Compound & System & Method & Remark & Electronic contribution to the reaction energy [eV] & Free energy change of the reaction at 200 °C, 1 bar of each gas [eV] & Free energy change of the reaction at 300 °C, 1 bar of each gas [eV] & Free energy change of the reaction at 400 °C, 1 bar of each gas [eV] \\
\hline
reaction MoO2(acac)2(g) + 9 H2(g) → Mo(s) + 5 C2H4(g) + 6 H2O(g) & acac: acetylacetonate & optB88-vdW//rev-vdW-DF2 & this method missed its lab check, putting depositions too far uphill & 1.95 & 1.21 & 0.81 & 0.46 \\
reaction Co(Me-amd)2(g) + 4/3 AlH(CH3)2(g) → CoAl(s) + 1/3 AlH2(Me-amd)(g) + 5/3 CH3CN(g) + 13/6 C2H4(g) + 5/3 HCN(g) + 25/6 H2(g) & Me-amd: N,N'-dimethylacetamidinate & optB88-vdW//rev-vdW-DF2 & this method missed its lab check, putting depositions too far uphill & 3.22 & -2.34 & -3.29 & -4.24 \\
reaction Ti(N(CH3)2)2Cl2(g) + 3 Al(CH3)3(g) → Al3Ti(s) + 2 CH3NCH2(g) + 9/2 C2H6(g) + 2 HCl(g) & - & optB88-vdW//rev-vdW-DF2 & this method missed its lab check, putting depositions too far uphill & 2.49 & 0.71 & 0.34 & -0.01 \\
reaction Ta((CH3)3CN)(N(CH3)2)3(g) + 2 SiCl4(g) + 1/2 H2(g) → TaSi2(s) + CH3C(CH2)CH3(g) + 2 CH3NCH2(g) + 2 HCN(g) + 8 HCl(g) & - & r2SCAN+rVV10//rev-vdW-DF2 & this method missed its lab check, putting depositions too far uphill & 13.82 & 5.97 & 4.56 & 3.14 \\